Within r²SCAN, cadmium selenide (CdSe) in No. 186 (wurtzite structure, in shear on (10-10) along [-12-10], other stresses relaxed) is found to have an interatomic distance of the most elongated Cd-Se neighbor pair at 0% applied shear strain of 2.654 angstrom, an interatomic distance of the most elongated Cd-Se neighbor pair at 1.4% applied shear strain of 2.654 angstrom, an interatomic distance of the most elongated Cd-Se neighbor pair at 3.5% applied shear strain of 2.655 angstrom, an interatomic distance of the most elongated Cd-Se neighbor pair at 7% applied shear strain of 2.658 angstrom, an interatomic distance of the most elongated Cd-Se neighbor pair at 10.5% applied shear strain of 2.666 angstrom and an interatomic distance of the most elongated Cd-Se neighbor pair at 14% applied shear strain of 2.675 angstrom.